DFT results

With rev-vdW-DF2//r2SCAN+rVV10, we obtain for the reaction Mo* + 3 Hhfac(g) → Mo(hfac)3(g) + 1.5 H2(g) at the added Mo atom (originally bonded to 4 Mo) on Mo(110) + adatom (1.75 nm² surface cell) (remark: not checked against measurements) an overall reaction energy per removed atom of -1.69 eV.

With r2SCAN meta-GGA, we obtain for In/Ta co-doped tetragonal Hf0.5Zr0.5O2 (P42/nmc) with 3.12% In and 3.12% Ta on the cation sites (σ = 0, single SQS configuration, Hf15Zr15InTaO64) (remark: the same calculation in r2SCAN+rVV10 missed its lab check) a relative energy (polar Pca2_1 phase = 0) of 55.0 meV per formula unit.

Calculations on a two-atom system of uncharged Ca and Rb in free space (different orbitals for different spins, lowest state found) with scalar-relativistic r2SCAN yield a ⟨S²⟩(R = 3.25 Å) of 0.94, a ⟨S²⟩(R = 3.5 Å) of 0.79 and a ⟨S²⟩(R = 3.75 Å) of 0.79.

With r2SCAN meta-GGA, we obtain for S at the O position (S_O) in IGZO (space group P2/m) (Ga and Zn ordered in rows, charge 0, on the O site with 1 Ga at 1.94 Å and 3 In at 2.21 to 2.23 Å, atom: O with 2 Ga at 1.92 to 1.93 Å and 2 Zn at 2.03 Å, 4.2 Å from the defect) a net Bader charge on O in the ground state of -1.31 e and a shift in the QTAIM atomic charge of O from its value in the defect-free crystal of -0.01 e.

Calculations on gaseous CoCp(CNMe) (name: (cyclopentadienyl)(methyl isocyanide)cobalt) with ωB97M-V//ωB97X-D3(BJ) (remark: not checked against measurements) yield an adiabatic ionization potential of 6.03 eV.

With optB88-vdW//r2SCAN+rVV10, we obtain for the reaction ZnEt2 → ZnEt* + Et* (ZnEt2 = diethylzinc) on amorphous Al2O3 surface bearing 7.2 OH groups per nm² (1.11 nm² supercell) (remark: not checked against measurements; one patch of a glass that a learned potential made; other bonds change too; the product is barely a minimum; the slab has a lower form) a reaction energy with the products still adsorbed, referenced to the separated reactants of 0.21 eV.

Calculations on a single Ru adatom on the Co_0.75Si_0.25 top layer of Co(0001) with r2SCAN+rVV10 (remark: not checked against measurements; the added element's arrangement is assumed) yield a ΔE_hop, easy direction of 0.188 eV.

Calculations on Zn solute atom at an Ga lattice site near the I1 SF on (0001) of gallium nitride (space group P6_3mc) (charge state -1) with r2SCAN meta-GGA (remark: not checked against measurements) yield a dopant segregation energy at the site closest to the fault plane, taken from the side of the polar fault with the lower dopant energy, negative values meaning segregation is favored of 0.074 eV and a dopant segregation energy at the most favorable site near the fault, taken from the side of the polar fault with the lower dopant energy, negative values meaning segregation is favored of 0.000 eV.

With rev-vdW-DF2//r2SCAN+rVV10, we obtain for EtOH adsorbed on β-Si3N4(0001) with 6.0 NH2 and 6.0 NH per nm² (undissociated, 0.67 molecules/nm²) (remark: not checked against measurements) a binding energy to the surface (negative if bound) of -0.52 eV.

Calculations on a Pt–O defect pair (Pt_Si–O_i) in silicon (charge -1, spin 1/2, about Cs symmetry, nucleus: Pt with 4 Si at 2.29 to 2.34 Å, part of the defect and with the most spin) with r2SCAN on HSE06 geometries (remark: transition-metal guests' couplings missed their lab check; sensitive to the k-mesh; rough, as it's sensitive to the k-mesh; the orbital term is left out, and may be large; in a test radical the isotropic part was over 25% off the all-electron value) yield an anisotropic ¹⁹⁵Pt hyperfine coupling constant b (A∥ = a + 2b) of 261 MHz.

With B2GP-PLYP-D3(BJ)//ωB97X-D3(BJ), we obtain for the gas-phase dissociative electron attachment e⁻ + Ta(NtBu)(NMe2) → Ta(NtBu)⁻ + NMe2 (remark: not checked against measurements; spin-contaminated) an E_th (thermochemical, 0 K) of 3.63 eV.

With r2SCAN-D4//ωB97X-D3(BJ), we obtain for the gas-phase dissociation ReMe → Re + CH3 (remark: not checked against measurements) a bond cleavage energy at 0 K of 2.21 eV.

Calculations on SiFN(CH3)2* on Si-terminated PtSi(011) (setting with b < a < c) with rev-vdW-DF2 yield a nearest surface Si distance from adsorbate N of 1.95 Å, a nearest surface Pt distance from adsorbate Si of 2.35 Å, a minimum Si-Si bond length between adsorbate and surface of 2.86 Å, a maximum C-N bond length within the adsorbate of 1.50 Å, a N–Si bond distance in the adsorbate of 1.92 Å and a Si–F bond distance in the adsorbate of 1.62 Å.

With harmonic transition-state theory on r2SCAN+rVV10//rev-vdW-DF2, we obtain for the dissociation step *CH3C(C)C(CC)CHCHCC → *CCCHCHCCC + *CH3CC on the (0001) facet of Ru (remark: the same calculation in rev-vdW-DF2 missed its lab check on barriers) a log10 k_fwd (s⁻¹) at 200 °C of 1.6, a log10 k_fwd (s⁻¹) at 300 °C of 3.7, a log10 k_fwd (s⁻¹) at 400 °C of 5.2 and a log10 of the reverse rate constant in s⁻¹ at 300 °C, per site at unit coverages of 1.1.

Calculations on a 5-atom Ru cluster on TiN(111) capped by 1 ML NH occupying the N sites of the following layer with r2SCAN+rVV10 (remark: an idealized termination; this method missed its lab check; reactions weren't searched for, so a lower one may exist) yield an energy of the configuration with broken surface bonds relative to the lowest-energy intact one of -1.88 eV.

Calculations on an O atom (bonded to 1 In, 1 Ga and 1 Zn; 3.78 Å from the defect) at interstitial H (charge +1; as a hydroxyl; nearest metals Ga at 2.7 Å, In at 2.8 Å, In at 2.8 Å, In at 2.8 Å and Zn at 2.9 Å) in amorphous In-Ga-Zn-O (In:Ga:Zn = 3:1:2) with LAK on r2SCAN geometries (remark: such values missed their lab check; a learned potential made the glass; includes a lasting rearrangement of the glass) yield a C_Q(¹⁷O) of 5.41 MHz.